First-principles data

ωB97X-D3(BJ) run on gaseous TiCl3I⁺, doublet, cation of: trichloroiodotitanium finished: Hirshfeld charge on the Ti atom = 0.47 e, Hirshfeld charge on each Cl atom = 0.01 e, Hirshfeld charge on the I atom = 0.50 e, Hirshfeld spin population on the Ti atom = -0.01, lowest Hirshfeld spin population on one Cl atom = 0.01, highest Hirshfeld spin population on one Cl atom = 0.08